Calculated properties

MgSO₃·5H₂O [P1] by r2SCAN+rVV10 => calculated bandgap energy 5.0 eV